compound & theory & remark & harmonic Gibbs free energy of adsorption at 10 Pa and 200 °C [eV] & harmonic Gibbs free energy of adsorption at 10 Pa and 300 °C [eV] & harmonic Gibbs free energy of adsorption at 10 Pa and 400 °C [eV] \\
\hline
SiBr4 adsorbed on Si-terminated tetragonal MoSi2(112) & rev-vdW-DF2 & this method missed its lab check on binding energies & 0.74 & 0.99 & 1.24 \\
CH$_3$N(CH$_3$)CHCHN(CH$_3$)CH$_3$ adsorbed on δ-Ni$_2$Si(100) (b < a < c setting) with Ni termination & r2SCAN+rVV10//rev-vdW-DF2 & the same calculation in rev-vdW-DF2 missed its lab check on binding energies & -1.26 & -0.96 & -0.66 \\
SiH3CH3 adsorbed on Cu(111) & r2SCAN+rVV10//rev-vdW-DF2 & the same calculation in rev-vdW-DF2 missed its lab check on binding energies & 0.36 & 0.59 & 0.82 \\
MoOCl$_4$(ads) on Mo$_5$Si$_3$(110) with Si termination & RPBE//rev-vdW-DF2 & the same calculation in rev-vdW-DF2 missed its lab check on binding energies & -0.05 & 0.25 & 0.54 \\
TiCl$_4$* on Si-terminated TiSi$_2$(021) (C49 phase, cell with a < c < b) & rev-vdW-DF2 & this method missed its lab check on binding energies & 0.74 & 0.97 & 1.19 \\
HN(CH3)2 adsorbed on Si-terminated PtSi(011) (axes b < a < c) & rev-vdW-DF2 & this method missed its lab check on binding energies & -0.34 & -0.08 & 0.17 \\
H$_2$/HfSi(210) (Si termination, lattice parameters b < c < a) & RPBE//rev-vdW-DF2 & the same calculation in rev-vdW-DF2 missed its lab check on binding energies & 0.79 & 0.98 & 1.17 \\
Al(C$_2$H$_5$)$_2$F(ads) on Al$_3$Ta(110) with Al termination & r2SCAN+rVV10//rev-vdW-DF2 & the same calculation in rev-vdW-DF2 missed its lab check on binding energies & -0.56 & -0.27 & 0.02 \\
SiH3CH3 adsorbed on Si-terminated ZrSi2(021) (axes c < a < b) & optB88-vdW//rev-vdW-DF2 & the same calculation in rev-vdW-DF2 missed its lab check on binding energies & 0.62 & 0.84 & 1.06 \\
H2 adsorbed on Si-terminated NiSi2(111) & rev-vdW-DF2 & this method missed its lab check on binding energies & 0.61 & 0.74 & 0.86 \\
SiI$_4$(ads) on Mo$_3$Si(110) with Si termination & rev-vdW-DF2 & this method missed its lab check on binding energies; some starts fell apart, so it may be short-lived & -1.21 & -0.94 & -0.67 \\
CH$_2$CCHC(CH$_2$)OH(ads) on Mo(111) & r2SCAN+rVV10//rev-vdW-DF2 & the same calculation in rev-vdW-DF2 missed its lab check on binding energies & -2.96 & -2.64 & -2.33 \\